| Formula | Space group | Functional | Bulk elastic modulus [GPa] |
|---|---|---|---|
| monoclinic Zr2TeSe3 | C2/m | r2SCAN+rVV10 | 30 |
| hexagonal Y2Mg6Zr | P6/mmm | r²SCAN | 46 |
| orthorhombic Ba2ScAlSe5 | Cmc2_1 | r2SCAN+rVV10 | 43 |
| orthorhombic PuRuB4 | Cmmm | r²SCAN | 231 |
| orthorhombic NdCoGe2 | Cmcm | r²SCAN | 99 |
| triclinic zinc ultraphosphate | P-1 | r²SCAN | 36 |
| monoclinic Sr4O3F2 | C2/m | r²SCAN | 68 |
| rhombohedral Bi3InTe6 | R3m | r2SCAN+rVV10 | 30 |